Simulation summary

When Sn<sub>2</sub>PdMg<sub>2</sub> in C2/m is calculated with r²SCAN, the palladium 4d density of states at the Fermi energy per eV per palladium atom is 0.16, the tin 5s density of states at the Fermi energy per eV per tin atom is 0.045 and the tin 5p density of states at the Fermi energy per eV per tin atom is 0.35.